According to LDA, As$_2$O$_3$ (space group R3m) (remark: doubtful: it relaxed to a cell whose proportions differ from the given one's by over 8%) has a formation enthalpy of -1.2 eV per atom. In experiments on As2O3 (claudetite, P21/c), the formation enthalpy is -156.2 kcal/mol (single crystal, 298 K).

According to MS0, MgBaAsF (space group P4/nmm) has a formation enthalpy of -2.2 eV per atom.

At the BEEF-vdW level, intermetallic CoCuIn (space group I4mm) shows a formation enthalpy of 0.2 eV per atom.

According to SevenNet-0 (machine-learned potential), hafnium zirconium oxide (HfZr$_5$O$_6$) (space group P$\bar{6}$2m) has a formation enthalpy of -2.5 eV per atom.

According to SCAN+rVV10, platinum phosphide (Pt$_2$P) (space group P4/mmm) has a formation enthalpy of -0.3 eV per atom.

At the PBEsol level, rubidium thallium scandium sulfide (RbTlSc$_2$S$_4$) (space group P$\bar{6}$m2) shows a formation enthalpy of -1.6 eV per atom.

According to MACE-MPA-0 (machine-learned potential), calcium zirconium oxide (Ca$_4$Zr$_3$O$_{10}$) (space group I4/mmm) has a formation enthalpy of -3.2 eV per atom.

According to r²SCAN, yttrium titanium iron germanide (Y$_2$TiFe$_3$Ge$_4$) (space group C222) (remark: doubtful: it includes the strain energy of another functional's geometry) has a formation enthalpy of -0.5 eV per atom.

According to PBEsol, aluminum molybdenum oxide (Al$_6$MoO$_{12}$) (space group R$\bar{3}$) has a formation enthalpy of -2.7 eV per atom.

According to MACE-MPA-0 (machine-learned potential), intermetallic Ca$_2$LaIn$_9$ (space group I4/mmm) (56% unlike-species pairs, I4/mmm ordering) has a formation enthalpy of -0.4 eV per atom.

According to r²SCAN, Ga$_4$Zn$_2$Au$_8$MgLi (space group I4/mmm) has a formation enthalpy of -0.3 eV per atom.

At the PBEsol level, AgAlSe2 (space group Amm2) shows a formation enthalpy of -0.4 eV per atom.

At the vdW-DF2 level, Ti$_4$S$_3$SeTe$_4$ (space group P3m1) shows a formation enthalpy of -0.8 eV per atom.

According to r2SCAN+D3(BJ), CH$_2$P$_4$ (space group P1) has a formation enthalpy of 0.2 eV per atom.

According to PBEsol, intermetallic Ca$_2$LiGa$_3$Al$_4$ (space group P$\bar{4}$m2) has a formation enthalpy of -0.3 eV per atom.

At the r²SCAN level, ordered LaAs$_{0.8}$Sb$_{0.2}$ (space group R$\bar{3}$m) shows a formation enthalpy of -1.8 eV per atom.

According to RPA@r2SCAN, Cr7Si (space group Pm-3) has a formation enthalpy of -0.1 eV per atom.

At the r²SCAN level, Be$_3$MgSeTe$_3$ (space group Amm2) shows a formation enthalpy of -0.6 eV per atom.

At the RPA@r2SCAN level, PbZn2O3 (space group Immm) shows a formation enthalpy of -1.4 eV per atom.

According to PET-MAD-S 1.6+D3(BJ) (machine-learned potential), ordered Mg$_{0.25}$Zn$_{0.75}$Te (space group P$\bar{4}$3m) has a formation enthalpy of -0.7 eV per atom.

At the HSE06 level, intermetallic MnNiSn (space group F$\bar{4}$3m) (remark: doubtful: it includes the strain energy of another functional's geometry) shows a formation enthalpy of -0.2 eV per atom.

According to PBEsol, molybdenum titanium zirconium nitride (Mo$_2$TiZr$_2$N$_5$) (space group R3m) has a formation enthalpy of -1.3 eV per atom.

According to HSE06, Sn$_3$Cd$_2$S$_3$Se$_2$ (space group R$\bar{3}$m) (remark: doubtful: it includes the strain energy of another functional's geometry) has a formation enthalpy of -0.4 eV per atom.

At the HSE06 level, intermetallic Ag$_8$Ni (space group I4/mmm) shows a formation enthalpy of 0.1 eV per atom.